Computed values

NbMo$_5$(100) surface (P2/m), d$_{slab}$ = 11.0 Å; PBE; electronic density of states near the Fermi level (within about 0.2 eV): 0.873 states/eV per atom
Fe3Ge (Pm-3m), (111) surface, 4.2 Å film; PBEsol; electronic density of states near the Fermi level (within about 0.2 eV): 1.121 states/eV per atom; spin polarization near the Fermi level: -51.10 %; max. atomic spin moment m$_s$: 2.274 μ_B
CoAl$_4$ (I4/m); PBEsol; electronic density of states near the Fermi level (within about 0.2 eV): 0.468 states/eV per atom
TiZrNTe$_2$ (R3m), nanosheet, 1-layer; r2SCAN; electronic density of states near the Fermi level (within about 0.2 eV): 0.387 states/eV per atom
rock-salt InN (Fm-3m); PBE+SOC; electronic density of states near the Fermi level (within about 0.2 eV): 0.015 states/eV per atom
HgSn$_3$(0001) surface (P6$_3$/mmc), d$_{slab}$ = 11.0 Å; r2SCAN (remark: doubtful); electronic density of states near the Fermi level (within about 0.2 eV): 0.435 states/eV per atom
Co (Fm-3m), (001) surface, 8.7 Å film; rev-vdW-DF2; electronic density of states near the Fermi level (within about 0.2 eV): 1.205 states/eV per atom; spin polarization near the Fermi level: -75.72 %; max. atomic spin moment m$_s$: 1.799 μ_B
Au (gold) (Im$\bar{3}$m), (111) facet, d$_{slab}$ = 7.5 Å; LDA; electronic density of states near the Fermi level (within about 0.2 eV): 0.311 states/eV per atom
B2 TiRu(110) surface, d$_{slab}$ = 6.5 Å; PBE; electronic density of states near the Fermi level (within about 0.2 eV): 0.756 states/eV per atom
HfBiZn (P4/mmm), (110) surface, 4.6 Å film; PBE (remark: doubtful: the cells may differ in a second way, such as a distortion that only some of them made, so their differences needn't come from the stated change); electronic density of states near the Fermi level (within about 0.2 eV): 0.369 states/eV per atom
WMoSi4, (010) film, about 8 Å thick ({001} on the underlying tetragonal axes), with As for the outermost Si; RPBE (remark: doubtful); electronic density of states near the Fermi level (within about 0.2 eV): 0.754 states/eV per atom
Mn$_2$CoPd (P4/mmm); PBEsol; electronic density of states near the Fermi level (within about 0.2 eV): 0.564 states/eV per atom; average band velocity magnitude at E$_F$: 3.275 10⁵ m/s; spin polarization near the Fermi level: 54.13 %; max. atomic spin moment m$_s$: 3.440 μ_B
Ta, (001) film, about 10 Å thick, with Ti for the outermost Ta; PBE; electronic density of states near the Fermi level (within about 0.2 eV): 1.389 states/eV per atom
TiSi (titanium monosilicide) (Cmmm), (100) facet, d$_{slab}$ = 3.6 Å; BLYP (remark: doubtful); electronic density of states near the Fermi level (within about 0.2 eV): 0.772 states/eV per atom
HfTi$_2$N$_3$(110) surface (I4/mmm), d$_{slab}$ = 4.3 Å; WC; electronic density of states near the Fermi level (within about 0.2 eV): 0.392 states/eV per atom
alpha-Bi2Pd (C2/m), (010) surface, 4.3 Å film; r2SCAN; electronic density of states near the Fermi level (within about 0.2 eV): 0.533 states/eV per atom
VN (vanadium nitride) (P6$_3$/mmc); PBEsol; electronic density of states near the Fermi level (within about 0.2 eV): 0.499 states/eV per atom; average band velocity magnitude at E$_F$: 2.695 10⁵ m/s
Li$_5$Mg(11$\bar{2}$0) surface (P$\bar{6}$m2), d$_{slab}$ = 6.1 Å; PBEsol; electronic density of states near the Fermi level (within about 0.2 eV): 0.620 states/eV per atom
fluorite-type AuIn$_2$; PBE; electronic density of states near the Fermi level (within about 0.2 eV): 0.334 states/eV per atom; average band velocity magnitude at E$_F$: 12.15 10⁵ m/s
FeB4 (Pnnm); PBEsol; electronic density of states near the Fermi level (within about 0.2 eV): 0.368 states/eV per atom
HfNi, (010)-oriented film, slab thickness of about 15 Å; PBE; electronic density of states near the Fermi level (within about 0.2 eV): 0.735 states/eV per atom
Fe2Mn (P-3m1); PW91 (remark: not the ground state); electronic density of states near the Fermi level (within about 0.2 eV): 1.639 states/eV per atom; average band velocity magnitude at E$_F$: 2.932 10⁵ m/s; max. atomic spin moment m$_s$: 0.000 μ_B
AuCuSn$_2$(010) surface (Imm2), d$_{slab}$ = 10.5 Å; PBE+D3(BJ); electronic density of states near the Fermi level (within about 0.2 eV): 0.447 states/eV per atom
VSn2 (Fddd), (010) surface, 4.7 Å film; r2SCAN; electronic density of states near the Fermi level (within about 0.2 eV): 0.857 states/eV per atom